Computed values

[r²SCAN+rVV10] α-In₂Se₃-like monolayer Al₂O₃, in a form that is polar, but stacked as AbBaC, on the polar form's lattice (remark: not checked against measurements): ΔE_tot w.r.t. the polar polymorph = 6.37 meV per 5-atom cell